Simulation summary

Q: What does LDA on r²SCAN+rVV10 geometries give for a slab model of the monoclinic ZrO2 (-111) surface (P21/c, free-standing, 6 cation layers) (with 2 H2O taken up on each face, doped with 1 Si for Zr per 44 Å² cell, dopants in the second cation layer) (remark: the same calculation in r2SCAN+rVV10 missed its lab check)?
A: The energy of segregation from the middle of the slab (negative if exothermic) is -0.597 eV per Si.

Q: What does r²SCAN+rVV10 give for a freestanding (110)-oriented rutile GeO2 (P42/mnm) film 6 cation layers thick (2×1 cell, bare, doped with 1 Si for Ge per 36 Å² cell, dopants in the outermost cation layer) (remark: this method missed its lab check)?
A: The energy of segregation from the middle of the slab (negative if exothermic) is 0.117 eV per Si.

Task: estimate the r²SCAN on r²SCAN+rVV10 geometries result for a free-standing (001) film of 6 cation layers cut from monoclinic (P21/c) Hf0.5Zr0.5O2 (Hf and Zr in alternate planes, 2×1 cell, bare, doped with 1 Si for Hf per 53 Å² cell, dopants in the outermost cation layer at the face with the lower vacuum level before doping) (remark: the same calculation in r2SCAN+rVV10 missed its lab check; includes a lasting rearrangement of the host).
Answer: energy of segregation from the middle of the slab (negative if exothermic) -1.592 eV per Si